First-principles data

According to ωB97M-V//r²SCAN+rVV10 with a CCSD(T) cluster correction, the etch step (*CH2)2(*O)SiF + HF(g) + HF(g) → (*CH2)(*O)SiF2 + *CH3 + HF(g) (HF breaking the Si-C back bond, with a second HF as the proton's relay; CH2 in place of two of the site's O neighbours) on α-cristobalite SiO₂(101) with 4.9 single Si-OH groups per nm² (1.63 nm² cell) (remark: not checked against measurements) has a co-adsorption energy of both molecules before reaction (negative if bound) of -1.05 eV, a reaction energy (from the separated reactants to the separated products) of -1.00 eV, a reaction energy (from the separated reactants to the adsorbed products, before desorption) of -1.36 eV and a desorption energy of the gaseous product of 0.36 eV.